Computed values

formula & space group & case & functional & result \\
\hline
Al$_{2}$BaO$_{6}$Pb & P4/mmm & at 1.5 gigapascals & DFT (PBE) & density of states within about 0.2 eV of the Fermi level 0.489 states/eV per atom \\
C$_{4}$MoSi$_{3}$ & P3m1 & [11$\bar{2}$0], [1$\bar{1}$00] shear strain component = +1.5% & DFT-LDA & density of states within about 0.2 eV of the Fermi level 0.257 states/eV per atom \\
Ta & Im$\bar{3}$m & uniaxially strained by +0.8% along [110] & DFT (PBE) & density of states within about 0.2 eV of the Fermi level 1.355 states/eV per atom; mean Fermi velocity 5.846 10⁵ m/s; energy relative to the unstrained cell 0.629 meV/atom; uniaxial stress, positive in tension 1.424 GPa \\
HfN$_{2}$Zr & P$\bar{6}$m2 & - & DFT (PBEsol) & density of states within about 0.2 eV of the Fermi level 0.268 states/eV per atom \\
Co3Sn3Si & Cm & +2% biaxial strain in the (001) plane, other dimensions held & r2SCAN meta-GGA & density of states within about 0.2 eV of the Fermi level 0.564 states/eV per atom; energy relative to the unstrained cell 10.99 meV/atom; mean in-plane stress, positive in tension 5.110 GPa \\
SnSi3CGe3 & Amm2 & +1% uniaxial strain along [010] & SCAN & density of states within about 0.2 eV of the Fermi level 0.228 states/eV per atom \\
Ti4H5 & P-42m & +3% biaxial strain in the (001) plane, other dimensions held & DFT (PBEsol) & density of states within about 0.2 eV of the Fermi level 0.602 states/eV per atom; energy relative to the unstrained cell 12.95 meV/atom; mean in-plane stress, positive in tension 7.573 GPa \\
AgAl & R$\bar{3}$m & uniaxially strained by +2.4% along [0001] & PW91 & density of states within about 0.2 eV of the Fermi level 0.335 states/eV per atom; mean Fermi velocity 10.11 10⁵ m/s \\
Te$_{2}$Zr & - & atomically thin sheet, using the TiTe$_{2}$ cell parameters & DFT-LDA & density of states within about 0.2 eV of the Fermi level 0.501 states/eV per atom \\
VPtNi & Pmmm & +3% biaxial strain in the (001) plane & r2SCAN meta-GGA & density of states within about 0.2 eV of the Fermi level 0.845 states/eV per atom \\
Be$_{3}$In & P$\bar{6}$m2 & using the Be$_{3}$Al cell parameters & DFT (PBE) & density of states within about 0.2 eV of the Fermi level 0.269 states/eV per atom; mean Fermi velocity 9.169 10⁵ m/s \\
Hf$_{2}$Nb & P$\bar{3}$m1 & at 1 gigapascals & AM05 & density of states within about 0.2 eV of the Fermi level 0.984 states/eV per atom \\
GeSi & P6$_{3}$/mmc & - & SCAN & density of states within about 0.2 eV of the Fermi level 0.343 states/eV per atom; energy relative to the I-4m2 structure 26.03 meV/atom \\
In$_{2}$MgO$_{4}$ & I4/mmm & - & DFT (PBEsol) & density of states within about 0.2 eV of the Fermi level 0.138 states/eV per atom \\
C$_{2}$TiZr & R$\bar{3}$m & - & r2SCAN+rVV10 & density of states within about 0.2 eV of the Fermi level 0.134 states/eV per atom; energy relative to the C2/m structure -15.59 meV/atom \\
MoTa & R$\bar{3}$m & (0001) in-plane biaxial strain of +4.5% & DFT (PBEsol) & density of states within about 0.2 eV of the Fermi level 0.828 states/eV per atom; energy relative to the unstrained cell 67.64 meV/atom; mean in-plane stress, positive in tension 15.02 GPa \\